Simulation summary

| Formula | Case | Functional | Remark | Result |
|---|---|---|---|---|
| AlN | pair made of carbon substituting for nitrogen and zirconium substituting for aluminum, charge -1, spin 1/2, about Cs symmetry, nucleus: N with 4 Al at 1.89 to 1.91 Å, 3.52 Å from the atom with the most spin | PBEsol on HSE06 geometries | rough, as it's sensitive to the k-mesh | isotropic ¹⁴N hyperfine coupling a 9.42 MHz; axial ¹⁴N hyperfine coupling b (A∥ = a + 2b) 0.16 MHz |
| GaN | pair made of iron substituting for gallium and sulfur substituting for nitrogen, charge +1, spin 5/2, about C3v symmetry, nucleus: N with 4 Ga at 1.96 to 1.98 Å, 2.79 Å from the atom with the most spin | DD-PBE0 on HSE06 geometries | - | isotropic ¹⁴N hyperfine coupling a 1.49 MHz; axial ¹⁴N hyperfine coupling b (A∥ = a + 2b) 0.42 MHz; quadrupole coupling eQVzz/h of ¹⁴N 0.16 MHz; net spin on the atom (in its Voronoi cell) 0.027 electrons |
| h-BN | nitrogen on the boron site, at the measured lattice, charge +1, spin 1/2, about D3h symmetry, nucleus: N with 3 N at 1.38 Å, part of the defect and with the most spin | HSE06 | - | isotropic ¹⁴N hyperfine coupling a 38.7 MHz; axial ¹⁴N hyperfine coupling b (A∥ = a + 2b) 32.6 MHz; quadrupole coupling eQVzz/h of ¹⁴N -5.89 MHz; field-gradient asymmetry η 0.00; net spin on the atom (in its Voronoi cell) 0.470 electrons; net s spin on the atom (in its PAW sphere) 0.020 electrons |
| beta-Si3N4 | pair made of carbon substituting for silicon and titanium substituting for silicon, charge +1, spin 1/2, about C1 symmetry, nucleus: N with 3 Si at 1.74 to 1.75 Å, 2.81 Å from the atom with the most spin | DD-PBE0 on HSE06 geometries | - | isotropic ¹⁴N hyperfine coupling a 5.51 MHz; axial ¹⁴N hyperfine coupling b (A∥ = a + 2b) 3.41 MHz; quadrupole coupling eQVzz/h of ¹⁴N -1.93 MHz; net spin on the atom (in its Voronoi cell) 0.058 electrons |